DFT results

gold scandium oxide AuScO2 (space group P63/mmc, hexagonal) by r2SCAN+U+rVV10 (remark: with spin-orbit coupling) -> energy above competing phases 43 meV/atom
dysprosium bismuth selenide DyBiSe3 (space group Pnma, orthorhombic) by r2SCAN+rVV10 -> energy above competing phases 15 meV/atom